DFT results

formula & case & method & remark & C_Q(¹⁷O) [MHz] & electric field gradient asymmetry parameter \\
\hline
underdense amorphous InGaZnO4 of density 4.75 g/cm³ & O atom (bonded to 2 Ga and 1 Zn at 1.86 to 2.03 Å), quenched structure 3, no defects & r²SCAN & such values missed their lab check; a learned potential made the glass & 5.73 & 0.28 \\